PBEsol+D3(BJ) gives triclinic C18H12N2Se2 (P-1, no. 2) (remark: doubtful: the result may owe much to the strain of another method's geometry) an electronic DOS in a window of about ±0.4 eV centered on the Fermi energy of 0.070 states/eV per atom.
OFR2 gives Ti3TaCo4Al4 (Pmm2) (+0.5% biaxial strain in the (001) plane) an electronic DOS in a window of about ±0.4 eV centered on the Fermi energy of 0.998 states/eV per atom.
DFT-HSE06 gives NbCo6Ni5 (Cmmm) an electronic DOS in a window of about ±0.4 eV centered on the Fermi energy of 0.370 states/eV per atom, a spin polarisation of the electronic states near the Fermi level of -16.35 % and a maximum local spin moment of 2.264 μ_B.
DFT (LDA) gives rhombohedral Nb1 O12 Y6 (R-3, no. 148) an electronic DOS in a window of about ±0.4 eV centered on the Fermi energy of 0.582 states/eV per atom.